{"formula": "the reaction CHCHC* → CHC* + CH* on Hf/N-terminated HfN(100)", "xc": "optB88-vdW//rev-vdW-DF2", "remark": "not checked against measurements; the program warned about an electronic state", "reaction energy with each species adsorbed separately [eV]": 0.83}
{"formula": "β-Si3N4(0001) with 6.0 OH and 6.0 NH per nm², carrying the product of Mo(CO)6 → Mo(CO)5* + CO", "case": "reaction Mo(CO)5* + H2 → Mo(CO)5(H2) (which leaves the surface), A = 1.50 nm² per cell", "xc": "ωB97M-V//r2SCAN+rVV10", "remark": "not checked against measurements; the slab has a lower form", "ΔE, separated reactants → adsorbed products [eV]": -0.18, "E(separated products) − E(separated reactants) [eV]": 0.43, "byproduct desorption energy, E_des [eV]": 0.61}
{"formula": "amorphous SiCN:H with a hydrogen content of 39 at.% (simulation cell Si36N22C28H54)", "case": "reaction Si-CH3 + H2S → Si-SH + CH4 of one molecule with one Si-CH3 bond, for one 1.87 Å Si–C bond selected for low transition-state energy, attacked Si coordinated by 1 N and 3 C, leaving C by 3 H and 1 Si, at 111°, 111° and 112° to the breaking bond", "xc": "r2SCAN on r2SCAN+rVV10 geometries", "remark": "the same calculation in r2SCAN+rVV10 missed its lab check on reaction energies; the glass is a bond-switching model", "reaction energy E_rxn (w.r.t. the isolated molecule and bare glass, by-product outgassed, negative if downhill) [eV]": -0.84}
{"formula": "Si44N62H26 supercell representing amorphous SiN:H with 20 at% H", "case": "reaction Si-H + H2S → Si-SH + H2 of one molecule with one Si-H bond, for one typical Si–H bond of length 1.47 Å, with Si bound to 1 H and 3 N and the departing H bound to 1 Si", "xc": "r2SCAN+rVV10", "remark": "this method missed its lab check on reaction energies; the glass is a bond-switching model", "reaction energy E_rxn (w.r.t. the isolated molecule and bare glass, by-product outgassed, negative if downhill) [eV]": -0.13}
{"formula": "*MoCl5 + *B → *MoCl4 + *BCl on Mo(110)", "xc": "RPBE//rev-vdW-DF2", "remark": "this method puts whole depositions too far uphill", "reaction energy with each species adsorbed separately [eV]": -0.90}
{"formula": "cyclo[C(CH2CH3)CH2CH2CH2CH2CH2]* + * → cyclo[C(CH2CH3)CH2CH2CH2CH2CH]* + H* over Ru(10-11)", "xc": "r2SCAN+rVV10//rev-vdW-DF2", "remark": "not checked against measurements", "reaction energy with each species adsorbed separately [eV]": -0.81}
{"formula": "amorphous Al2O3 with 7.2 OH per nm²", "case": "reaction MoF6 → MoF5* + F* at a full inhibitor layer of acetic acid (bound by AcOH + OH* → C2H3O2* + H2O; 5.4 per nm²), less one molecule per cell,, 1.11 nm² cell", "xc": "rev-vdW-DF2//r2SCAN+rVV10", "remark": "not checked against measurements; one patch of a glass that a learned potential made; other bonds change too; the reference layer relaxed to a lower form; the slab has a lower form", "ΔE, separated reactants → adsorbed products [eV]": 1.02}
{"formula": "the reaction Mo((CH3)3CN)* → Mo(CH3C(CH2)(CH3)N)* + H* on Mo/N-terminated β-Mo2N(001)", "xc": "r2SCAN+rVV10//rev-vdW-DF2", "remark": "this method puts whole depositions too far uphill; the program warned about an electronic state", "reaction energy with each species adsorbed separately [eV]": 0.05}
{"formula": "Cl-terminated Si(001)-(2×1) under −3.0% biaxial strain", "case": "reaction Ge (second layer) + Si (top layer) → Ge (top layer) + Si (second layer) (direct exchange between the top two layers; the two bonded atoms swap places directly, with no adatom or vacancy to help), A = 2.22 nm² per surface cell", "xc": "RPBE//r2SCAN+rVV10", "remark": "not checked against measurements", "ΔE_rxn [eV]": 0.28}
{"formula": "Ta(NH3)Br3* isomerization to Ta(HBr)(NH2)Br2* on ε-TaN(10-11) (N termination)", "xc": "optB88-vdW//rev-vdW-DF2", "remark": "this method puts whole depositions too far uphill", "reaction energy with each species adsorbed separately [eV]": 1.43}
{"formula": "elementary step cyclo[C(CHCH3)CCCHCH]_ads → cyclo[C(CHCH2)CCCHCH]_ads + H_ads at the Si-terminated NiSi2(111) surface", "xc": "optB88-vdW//rev-vdW-DF2", "remark": "not checked against measurements", "reaction energy with each species adsorbed separately [eV]": 0.29}
{"formula": "bare Cu(111)", "case": "reaction [I]* + HfCl4 → Cl* + [I]HfCl3 at a full inhibitor layer of iodoethane (bound by EtI → C2H5* + I*; 2.7 per nm²), 1.48 nm² cell", "xc": "r2SCAN+rVV10", "remark": "not checked against measurements", "E(separated products) − E(separated reactants) [eV]": 1.03}
{"formula": "surface reaction cyclo[CH(SiCl3)CHCHCHCH](ads) → Cp(ads) + SiCl3(ads) on Si-terminated hexagonal MoSi2(10-11)", "xc": "r2SCAN+rVV10//rev-vdW-DF2", "remark": "not checked against measurements", "reaction energy with each species adsorbed separately [eV]": 0.35}
{"formula": "Si(100)-(2×1), with one H on each dimer atom, carrying the product of Mo(CO)6 → Mo(CO)5* + CO", "case": "reaction Mo(CO)5* + H2 → Mo(CO)4(H2)* + CO, A = 1.18 nm² per cell", "xc": "ωB97M-V//r2SCAN+rVV10", "remark": "not checked against measurements", "ΔE, separated reactants → adsorbed products [eV]": 0.74, "E(separated products) − E(separated reactants) [eV]": 0.85, "byproduct desorption energy, E_des [eV]": 0.11}
{"formula": "decomposition of surface-bound W(C2H4)Br to surface-bound W(C2H4) and bromine adatom on W(110)", "xc": "optB88-vdW//rev-vdW-DF2", "remark": "this method puts whole depositions too far uphill", "reaction energy with each species adsorbed separately [eV]": 0.36}
{"formula": "elementary step SiF3I* + * → SiF3* + I* on tetragonal WSi2(112) with Si termination", "xc": "optB88-vdW//rev-vdW-DF2", "remark": "not checked against measurements", "reaction energy with each species adsorbed separately [eV]": -1.47}
{"formula": "fragmentation of surface-bound Al(Me-amd)Cl into AlCl and Me-amd adsorbates on the aluminum/rhodium-terminated (110) face of RhAl", "case": "Me-amd: N,N'-dimethylacetamidinate", "xc": "rev-vdW-DF2", "remark": "this method puts whole depositions too far uphill", "reaction energy with each species adsorbed separately [eV]": 0.24}
{"formula": "the reaction cyclo[CH(SiI3)CHCHCHCH]* → cyclo[CH(SiI2)CHCHCHCH]* + I* on Si-terminated TiSi(210) (axes b < c < a)", "xc": "optB88-vdW//rev-vdW-DF2", "remark": "not checked against measurements", "reaction energy with each species adsorbed separately [eV]": -1.19}
{"formula": "the reaction cyclo[C(CHC)CHCHCHCH]* → CHCHCHC(CH)CHC* on Rh(111)", "xc": "optB88-vdW//rev-vdW-DF2", "remark": "not checked against measurements", "reaction energy with each species adsorbed separately [eV]": 0.66}
{"formula": "adsorbed Ta(C2H5)(CH3)3Cl + adsorbed H → adsorbed Ta(CH3)3Cl + adsorbed C2H6 on Al-terminated Al3Ta(110)", "xc": "RPBE//rev-vdW-DF2", "remark": "this method puts whole depositions too far uphill", "reaction energy with each species adsorbed separately [eV]": -1.97}
{"formula": "surface reaction SiHI* → SiI* + H* on the Ni-terminated δ-Ni2Si(100) surface (axes b < a < c)", "xc": "RPBE//rev-vdW-DF2", "remark": "not checked against measurements; a bond is so stretched that an adsorbate may be little more than its pieces", "reaction energy with each species adsorbed separately [eV]": 0.16}
{"formula": "the reaction SiCl2OC(CH3)(CHC(CH3)(O))* → acac* + SiCl2* on Ni/Si-terminated NiSi(010) (axes b < a < c)", "case": "acac: acetylacetonate", "xc": "RPBE//rev-vdW-DF2", "remark": "not checked against measurements", "reaction energy with each species adsorbed separately [eV]": -0.43}
{"formula": "amorphous HfO2 with 6.7 OH per nm²", "case": "reaction [C4H9S]* + HfI4 → I* + [C4H9S]HfI3 at a full inhibitor layer of butanethiol (bound by BuSH + OH* → C4H9S* + H2O; 3.3 per nm²), 1.19 nm² cell", "xc": "rev-vdW-DF2//r2SCAN+rVV10", "remark": "not checked against measurements; in the adsorbed product the ligand only bridges to the surface; one patch of a glass that a learned potential made", "ΔE, separated reactants → adsorbed products [eV]": -0.73}
{"formula": "the reaction CH3C(O)CHC(CH2)O* → CH3C(O)CHCCH2* + O* on Si-terminated IrSi(011) (axes b < a < c)", "xc": "RPBE//rev-vdW-DF2", "remark": "not checked against measurements", "reaction energy with each species adsorbed separately [eV]": 0.71}
{"formula": "reaction Co(tmeda)Cl2* + Si* → Co(tmeda)Cl* + SiCl* on Si-terminated CoSi2(111)", "case": "tmeda: tetramethylethylenediamine", "xc": "optB88-vdW//rev-vdW-DF2", "remark": "this method puts whole depositions too far uphill", "reaction energy with each species adsorbed separately [eV]": -0.98}
{"formula": "decomposition AlH(CH3)F* → AlH(CH3)* + F* over Al-terminated γ-TiAl(110)", "xc": "RPBE//rev-vdW-DF2", "remark": "this method puts whole depositions too far uphill", "reaction energy with each species adsorbed separately [eV]": 0.30}
{"formula": "breakdown of CH3N(C)CHC already adsorbed on nickel (111) into CH3NC* and CHC*", "xc": "r2SCAN+rVV10//rev-vdW-DF2", "remark": "not checked against measurements", "reaction energy with each species adsorbed separately [eV]": -0.07}
{"formula": "pristine (001) facet of monoclinic-phase ZrO2", "case": "etch step HF(g) → F (on 1 Zr) + H (on 1 O) (HF splitting its H-F bond, starting over Zr and O), simulation cell of 1.07 nm²", "xc": "HSE06-D3(BJ)//r2SCAN+rVV10", "remark": "not checked against measurements; the surface is metastable, as it has a lower form", "product energy relative to the separated reactants [eV]": -3.05}
{"formula": "the reaction SiCl2OCH(CH3)2* → CH3CH(CH3)O* + SiCl2* on Si-terminated C49-TiSi2(021) (axes a < c < b)", "xc": "rev-vdW-DF2", "remark": "not checked against measurements", "reaction energy with each species adsorbed separately [eV]": -0.39}
{"formula": "Ge(111) terminated with one Cl per outermost Ge atom", "case": "etch step (*Ge)3GeCl + Cl2(g) → (*Ge)2GeCl2 + *GeCl (Cl2 breaking the Ge-Ge back bond), surface area of 1.25 nm² per cell", "xc": "rev-vdW-DF2//r2SCAN+rVV10", "remark": "not checked against measurements; a ligand bridges two atoms, which the equation doesn't show; other bonds change too", "reaction energy relative to the separated reactants [eV]": 0.73}
{"formula": "OH-terminated amorphous SiO2 (4.1 OH nm⁻²)", "case": "reaction O-H* + Hf(NMe2)4 → O-Hf(NMe2)3* + HNMe2 (Hf(NMe2)4 = tetrakis(dimethylamido)hafnium) at a full inhibitor layer of trimethoxy(propyl)silane (bound by Si(nPr)(OMe)3 + H* → SiC5H13O2* + CH4O; 2.8 per nm²), A = 1.45 nm² per cell", "xc": "ωB97M-V//r2SCAN+rVV10", "remark": "not checked against measurements; one patch of a glass that a learned potential made; the slab has a lower form", "E(separated products) − E(separated reactants) [eV]": -0.09}
{"formula": "TiN(100) (clean surface)", "case": "reaction MoOCl4 → MoOCl3* + Cl* at a full inhibitor layer of butanethiol (bound by BuSH → C4H9S* + ½ H2; 5.6 per nm²), A = 1.78 nm² per cell", "xc": "r2SCAN+rVV10", "remark": "not checked against measurements; other bonds change too; the inhibitors move aside, over an unknown barrier; the reference layer relaxed to a lower form", "ΔE, separated reactants → adsorbed products [eV]": -0.17}